Y3Mg3Ag2Au (P-62m) was studied in r2SCAN, where its mean Bader basin volume (Y) equals 18.3 Å³, its mean Bader basin volume (Mg) equals 8.8 Å³, its mean Bader basin volume (Ag) equals 40.8 Å³ and its mean Bader basin volume (Au) equals 46.4 Å³.

Within r2SCAN, YCrFeSi2 (I-4m2) is found to have a mean Bader basin volume (Y) of 14.6 Å³, a mean Bader basin volume (Cr) of 12.4 Å³, a mean Bader basin volume (Fe) of 14.1 Å³ and a mean Bader basin volume (Si) of 19.1 Å³.

La2CoGe3 (Fmmm) was studied in r2SCAN, where its mean Bader basin volume (La) equals 22.9 Å³, its mean Bader basin volume (Co) equals 18.2 Å³ and its mean Bader basin volume (Ge) equals 23.8 Å³.

Within r2SCAN, K3Rh2IrSe6 (C2/m) is found to have a mean Bader basin volume (K) of 20.7 Å³, a mean Bader basin volume (Rh) of 16.6 Å³, a mean Bader basin volume (Ir) of 18.7 Å³ and a mean Bader basin volume (Se) of 26.7 Å³.

Ca5Sb4 (Cmce) was studied in r2SCAN+rVV10, where its mean Bader basin volume (Ca) equals 15.5 Å³ and its mean Bader basin volume (Sb) equals 48.7 Å³.

Within r2SCAN+rVV10, Au3Ge2Bi2 (C2/m) is found to have a mean Bader basin volume (Au) of 23.9 Å³, a mean Bader basin volume (Ge) of 18.1 Å³ and a mean Bader basin volume (Bi) of 31.0 Å³.

Within r2SCAN, LaRu2GeP (I4mm) is found to have a mean Bader basin volume (La) of 20.7 Å³, a mean Bader basin volume (Ru) of 17.5 Å³, a mean Bader basin volume (Ge) of 17.2 Å³ and a mean Bader basin volume (P) of 16.8 Å³.

K6U5O15(AsO4)2 (P21/c) was studied in r2SCAN, where its mean Bader basin volume (K) equals 20.3 Å³, its mean Bader basin volume (U) equals 14.4 Å³, its mean Bader basin volume (As) equals 8.3 Å³ and its mean Bader basin volume (O) equals 16.8 Å³.

Within r2SCAN+U, Fe4O2(O3)(AsO4)3(O2)2 (Cmm2) is found to have a mean Bader basin volume (Fe) of 9.5 Å³, a mean Bader basin volume (As) of 7.7 Å³ and a mean Bader basin volume (O) of 16.7 Å³.

Within r2SCAN+rVV10, Sr2Sn2AsP (P4mm) is found to have a mean Bader basin volume (Sr) of 19.6 Å³, a mean Bader basin volume (Sn) of 30.8 Å³, a mean Bader basin volume (As) of 37.3 Å³ and a mean Bader basin volume (P) of 35.9 Å³.

Nb5RuIr4 (P4/mmm) was studied in r2SCAN, where its mean Bader basin volume (Nb) equals 12.8 Å³, its mean Bader basin volume (Ru) equals 17.5 Å³ and its mean Bader basin volume (Ir) equals 19.2 Å³.

Within r2SCAN, ordered Hf0.25Zr0.75O2 (P-1) is found to have a mean Bader basin volume (Hf) of 9.9 Å³, a mean Bader basin volume (Zr) of 10.0 Å³ and a mean Bader basin volume (O) of 12.6 Å³.

Within r2SCAN+rVV10, C2H6KN4O4P (Fdd2) is found to have a mean Bader basin volume (K) of 20.2 Å³, a mean Bader basin volume (C) of 4.1 Å³, a mean Bader basin volume (P) of 3.2 Å³, a mean Bader basin volume (O) of 16.9 Å³, a mean Bader basin volume (N) of 15.3 Å³ and a mean Bader basin volume (H) of 2.5 Å³.

Within r2SCAN, V5Ga5Al2 (C2/m) is found to have a mean Bader basin volume (V) of 12.8 Å³, a mean Bader basin volume (Ga) of 17.3 Å³ and a mean Bader basin volume (Al) of 12.5 Å³.

Sr2Pd3Sb2 (P21/c) was studied in r2SCAN+rVV10, where its mean Bader basin volume (Sr) equals 20.1 Å³, its mean Bader basin volume (Pd) equals 24.7 Å³ and its mean Bader basin volume (Sb) equals 30.8 Å³.

Within r2SCAN, CuAuGa (P42/mmc) is found to have a mean Bader basin volume (Cu) of 11.5 Å³, a mean Bader basin volume (Au) of 24.3 Å³ and a mean Bader basin volume (Ga) of 15.7 Å³.

K5AmO5 (C2/m) was studied in r2SCAN, where its mean Bader basin volume (K) equals 19.9 Å³, its mean Bader basin volume (Am) equals 15.9 Å³ and its mean Bader basin volume (O) equals 17.2 Å³.

Sc5Pt (C2/m) was studied in r2SCAN, where its mean Bader basin volume (Sc) equals 19.6 Å³ and its mean Bader basin volume (Pt) equals 35.0 Å³.

Rb2TiCl2F4 (C2/m) was studied in r2SCAN, where its mean Bader basin volume (Rb) equals 26.6 Å³, its mean Bader basin volume (Ti) equals 7.0 Å³, its mean Bader basin volume (Cl) equals 31.8 Å³ and its mean Bader basin volume (F) equals 16.7 Å³.

Y2Pd3AuAl4 (P-4m2) was studied in r2SCAN, where its mean Bader basin volume (Y) equals 16.3 Å³, its mean Bader basin volume (Pd) equals 29.7 Å³, its mean Bader basin volume (Au) equals 28.4 Å³ and its mean Bader basin volume (Al) equals 9.2 Å³.

Within r2SCAN, MgFeB14 (Imma) is found to have a mean Bader basin volume (Mg) of 5.7 Å³, a mean Bader basin volume (Fe) of 8.5 Å³ and a mean Bader basin volume (B) of 7.8 Å³.

Li2RhGa (F-43m) was studied in r2SCAN, where its mean Bader basin volume (Li) equals 3.2 Å³, its mean Bader basin volume (Rh) equals 26.8 Å³ and its mean Bader basin volume (Ga) equals 19.2 Å³.

NbNi2B2 (I4/mmm) was studied in r2SCAN, where its mean Bader basin volume (Nb) equals 11.7 Å³, its mean Bader basin volume (Ni) equals 9.9 Å³ and its mean Bader basin volume (B) equals 8.4 Å³.

Within r2SCAN+rVV10, SnBi3Sb4 (Amm2) is found to have a mean Bader basin volume (Sn) of 27.7 Å³, a mean Bader basin volume (Bi) of 31.4 Å³ and a mean Bader basin volume (Sb) of 33.5 Å³.